First-principles data

compound, symmetry, case, method, result
1T-SiTe2, -, +1.2% uniaxial strain along [1-100], MN15-L, density of states within about 0.2 eV of the Fermi energy 0.340 states/eV per atom; mean magnitude of the group velocity on the Fermi surface 4.581 10⁵ m/s
AsSeTa, Immm, -, HSE06, density of states within about 0.2 eV of the Fermi energy 0.264 states/eV per atom